First-principles data

- bare amorphous HfO2, etch step NF3(g) → 2 F (each on 1 Hf) + NF (on 1 O) (NF3 breaking its N-F bond), 1.19 nm² cell: rev-vdW-DF2//r2SCAN+rVV10 (remark: not checked against measurements; one patch of a glass that a learned potential made) energy of adsorption before the reaction step (negative if bound) -0.41 eV, reaction energy ΔE_r from the isolated reactants to the product -4.69 eV
- N on O's site in amorphous InGaZnO4, charge -1, as a nitride ion, with N bonded to Ga at 1.94 Å, Zn at 2.00 Å, In at 2.23 Å, In at 2.46 Å: DFT-r2SCAN (remark: a learned potential made the glass) wavenumber of the highest harmonic normal mode of the defect in a frozen host 573 cm-1, atoms-in-molecules (AIM) charge on that nitrogen atom -1.61 e
- the gas-phase dissociative electron attachment e⁻ + RuOCl3 → RuCl3⁻ + O: ωB97M-V//ωB97X-D3(BJ) (remark: not checked against measurements; unsure, as CCSD(T) disagrees) thermochemical threshold at 0 K 0.03 eV
- CNH2_ads → CNH_ads + H_ads step on the Ru/Si-terminated surface of CsCl-type RuSi(110): rev-vdW-DF2 TS N···H distance (bond cleavage) 1.67 Å, imaginary frequency of the transition state (magnitude, rigid slab) 819 cm-1, net charge on the adsorbate at the saddle point (Bader partitioning) -0.96 e, ZPE correction to the forward barrier -0.21 eV
- Ru in Fm-3m, slip by 1/6[11-2] on (111): DFT-r2SCAN (remark: not checked against measurements) unstable stacking fault energy γ_usf with relaxation only normal to the slip plane 558 mJ/m², u_max/u_slip on the γ-line, with relaxation only perpendicular to the slip plane 0.47, peak restoring shear stress from the GSFE curve, normal-only relaxation 12.05 GPa, generalized stacking fault energy (GSFE) at the end of the slip path, relaxed only normal to the fault plane -610 mJ/m²
- amorphous In-Ga-Zn oxide (In:Ga:Zn = 1:1:4), Ga atom (neighbours O at 1.87, 1.92, 1.94, 1.95 and 2.02 Å; nearest metal Zn at 2.99 Å; 2.47 Å from the defect) at interstitial H (charge +1; as a hydroxyl; nearest metals Ga at 2.5 Å, Zn at 2.5 Å, Zn at 2.6 Å, Zn at 2.7 Å and In at 2.8 Å): LAK on r2SCAN geometries (remark: such values missed their lab check; a learned potential made the glass; the sign means little, as η is near 1) quadrupole interaction constant C_Q of the ⁷¹Ga nucleus 23.0 MHz, quadrupolar asymmetry 0.95
- an isolated pair of neutral S and Hf atoms, lowest electronic state found, spin-unrestricted: scalar-relativistic r2SCAN net number of unpaired electrons at 0.6 Å 0.00, net number of unpaired electrons at 0.7 Å 0.00, net number of unpaired electrons at 0.8 Å 0.00, net number of unpaired electrons at 0.9 Å 2, net number of unpaired electrons at 1 Å 2, net number of unpaired electrons at 1.2 Å 4
- the gas-phase reaction HfCl3(NCO) → HfCl3 + NCO: CCSD(T)//PBE0-D3(BJ) (remark: not checked against measurements) bond dissociation enthalpy at 298 K 519.6 kJ/mol